compound  space group  case  theory  result
Sr-Mg-Zn-Ga compound SrMgZnGa₂  I4̄m2, tetragonal  -  PBEsol  enthalpy of formation -0.35 eV/atom
Ti2NbMo5  C2/m  -  HSE06  density of electronic states g(E) within roughly 0.2 eV on either side of the Fermi level 0.787 states/eV per atom
BaSr₂CaSe₄ (barium strontium calcium selenide)  P2/m, monoclinic  -1% uniaxial strain parallel to [100]  DD-RSH-CAM  calculated Eg^dir 3.570 eV
KAgF₂ (potassium silver fluoride)  P6₃/mmc, hexagonal  -  PET-OMat-S (machine-learned potential)  cell volume per atom 17.5 Å³/atom